DFT results

bixbyite diindium trioxide (No. 206), In-site Mg, charge 0, spin 1/2, on the In site with 6 O at a mean 2.19 Å, about C2 symmetry, nucleus: In with 5 O at 2.12 to 2.21 Å, 2.51 Å from the atom with the most spin, mean of 2 alike by r²SCAN on HSE06 geometries (remark: a lower, rearranged state exists) => indium-115 quadrupole coupling constant eQV_zz/h -110 MHz, ∫(ρ↑ − ρ↓) dV over the atom's Voronoi cell -0.001 electrons